formula; symmetry; system; functional; remark; result
cubic Ga3AlP4; P-43m, #215; interstitial As atom (As_i), alloy with ordered site occupancies; r²SCAN with HSE06 band edges; a lower state may be missing; "zero phonon line (hole capture at charge -1) 1.26 eV; relaxation energy (hole capture at charge -1) 0.18 eV; mean phonon energy (hole capture at charge -1) 38 meV; lower bound on the Huang Rhys factor (hole capture at charge -1) 4.7; classical barrier to nonradiative capture (hole capture at charge -1) 1.63 eV; emission width at 300 K (hole capture at charge -1) 0.25 eV"
rhombohedral LaAlO3; -; Fe on the Al site (Fe_Al); DFT-HSE06; "may be too deep; this method missed its lab check on levels"; "zero phonon line (hole capture at charge -1) 3.68 eV; relaxation energy (hole capture at charge -1) 1.00 eV; mean phonon energy (hole capture at charge -1) 77 meV; lower bound on the Huang Rhys factor (hole capture at charge -1) 12.9; classical barrier to nonradiative capture (hole capture at charge -1) 1.81 eV; emission peak if radiative (hole capture at charge -1) 2.68 eV"
tetragonal Zn2SnO4; P4122, #91; Ta on the Zn site (Ta_Zn), 4a site, CN = 6 (O), d_avg = 2.13 Å; r²SCAN with HSE06 band edges + a polaron self-interaction correction; "a lower state may be missing; an unsure finite-size correction"; "zero phonon line (hole capture at charge +2) 2.60 eV; relaxation energy (hole capture at charge +2) 0.75 eV; mean phonon energy (hole capture at charge +2) 70 meV; lower bound on the Huang Rhys factor (hole capture at charge +2) 10.6; classical barrier to nonradiative capture (hole capture at charge +2) 1.15 eV; emission width at 300 K (hole capture at charge +2) 0.58 eV"
orthorhombic MgZnO2; Pmc21, #26; Sb on the Mg site (Sb_Mg), alloy with ordered site occupancies; r²SCAN with HSE06 band edges; an unsure finite-size correction; "zero phonon line (electron capture at charge +3) 2.10 eV; relaxation energy (electron capture at charge +3) 1.00 eV; mean phonon energy (electron capture at charge +3) 56 meV; lower bound on the Huang Rhys factor (electron capture at charge +3) 18.0; classical barrier to nonradiative capture (electron capture at charge +3) 0.30 eV; emission width at 300 K (electron capture at charge +3) 0.63 eV"
cubic MgZn3Se4; P-43m, #215; P on the Zn site (P_Zn), alloy with ordered site occupancies; r²SCAN with HSE06 band edges; -; "zero phonon line (hole capture at charge 0) 1.61 eV; relaxation energy (hole capture at charge 0) 0.92 eV; mean phonon energy (hole capture at charge 0) 18 meV; lower bound on the Huang Rhys factor (hole capture at charge 0) 50.8; classical barrier to nonradiative capture (hole capture at charge 0) 0.13 eV; emission width at 300 K (hole capture at charge 0) 0.52 eV"
monoclinic As2Se3; -; Ag on the As site (Ag_As), 4e site, 3-fold Se coordination, ⟨d⟩ = 2.42 Å; r²SCAN+rVV10 with HSE06 band edges; a charge may not be stable; "zero phonon line (hole capture at charge -1) 1.02 eV; relaxation energy (hole capture at charge -1) 0.50 eV; classical barrier to nonradiative capture (hole capture at charge -1) 0.13 eV"
alpha-AlF3; R-3c, #167; Nb on the Al site (Nb_Al); DD-RSH-CAM; -; "zero phonon line (hole capture at charge 0) 8.78 eV; relaxation energy (hole capture at charge 0) 1.56 eV; mean phonon energy (hole capture at charge 0) 88 meV; lower bound on the Huang Rhys factor (hole capture at charge 0) 17.7; classical barrier to nonradiative capture (hole capture at charge 0) 8.37 eV; emission peak if radiative (hole capture at charge 0) 7.22 eV"
zinc blende GaP; F-43m, #216; interstitial Au atom (Au_i); r²SCAN with HSE06 band edges; "a lower state may be missing; a charge may not be stable"; "zero phonon line (hole capture at charge 0) 1.47 eV; relaxation energy (hole capture at charge 0) 0.79 eV; mean phonon energy (hole capture at charge 0) 15 meV; lower bound on the Huang Rhys factor (hole capture at charge 0) 52.1; classical barrier to nonradiative capture (hole capture at charge 0) 0.15 eV; emission width at 300 K (hole capture at charge 0) 0.48 eV"
YAG (Y3Al5O12); Ia-3d, #230; Cd on the Al site (Cd_Al), 16a site, CN = 6 (O), d_avg = 1.92 Å; DFT-HSE06; "a lower state may be missing; not checked against measurements"; "zero phonon line (electron capture at charge 0) 5.17 eV; relaxation energy (electron capture at charge 0) 0.83 eV; mean phonon energy (electron capture at charge 0) 76 meV; lower bound on the Huang Rhys factor (electron capture at charge 0) 10.9; classical barrier to nonradiative capture (electron capture at charge 0) 5.69 eV; emission peak if radiative (electron capture at charge 0) 4.34 eV"
molybdenite (MoS2); P63/mmc, #194; C on the S site (C_S); DD-RSH-CAM; -; "zero phonon line (hole capture at charge -1) 0.69 eV; relaxation energy (hole capture at charge -1) 0.09 eV; mean phonon energy (hole capture at charge -1) 58 meV; lower bound on the Huang Rhys factor (hole capture at charge -1) 1.5; classical barrier to nonradiative capture (hole capture at charge -1) 1.02 eV; emission peak if radiative (hole capture at charge -1) 0.60 eV"
wurtzite BeO; -; interstitial Fe atom (Fe_i); DFT-HSE06; "a lower state may be missing; the guest may have taken a host atom's site; this method missed its lab check on levels"; "zero phonon line (electron capture at charge +2) 5.20 eV; relaxation energy (electron capture at charge +2) 1.08 eV; mean phonon energy (electron capture at charge +2) 106 meV; lower bound on the Huang Rhys factor (electron capture at charge +2) 10.1; classical barrier to nonradiative capture (electron capture at charge +2) 3.95 eV; emission peak if radiative (electron capture at charge +2) 4.13 eV"